DFT results

At the r²SCAN+rVV10 level, orthorhombic Rb$_{2}$Hg$_{3}$Se$_{4}$ (space group #72) shows an elastic stiffness constant C$_{44}$ of 12.4 GPa, an elastic stiffness constant C$_{55}$ of 2.6 GPa and an elastic stiffness constant C$_{66}$ of 17.4 GPa.
At the r²SCAN+U level, rhombohedral In$_{2}$GaCrO$_{6}$ (space group #146) shows an elastic stiffness constant C$_{11}$ of 352 GPa, an elastic stiffness constant C$_{12}$ of 167 GPa, an elastic stiffness constant C$_{13}$ of 122 GPa, an elastic stiffness constant C$_{33}$ of 250 GPa, an elastic stiffness constant C$_{44}$ of 85.7 GPa and an elastic stiffness constant C$_{14}$ of 9.5 GPa.
At the DFT-r2SCAN level, orthorhombic Ti$_{5}$C$_{4}$N (space group #71) shows an elastic stiffness constant C$_{44}$ of 212 GPa, an elastic stiffness constant C$_{55}$ of 204 GPa and an elastic stiffness constant C$_{66}$ of 210 GPa.
At the DFT-r2SCAN level, monoclinic K(H$_{2}$SO$_{4}$)(HSO$_{4}$) (space group #14) shows an elastic stiffness constant C$_{11}$ of 24.9 GPa, an elastic stiffness constant C$_{12}$ of 11.7 GPa, an elastic stiffness constant C$_{13}$ of 9.2 GPa, an elastic stiffness constant C$_{22}$ of 30.8 GPa, an elastic stiffness constant C$_{23}$ of 12.5 GPa and an elastic stiffness constant C$_{33}$ of 27.2 GPa.